Task: estimate the DFT-LDA result for orthorhombic AgBr3Cl3Cs2Pb (space group Fmm2, No. 42) (remark: doubtful: the cell and its end members may not have kept one structure).
Answer: E_mix (ref. Cs2AgPbCl6 and Cs2AgPbBr6, both I4/m) 5.237 meV per atom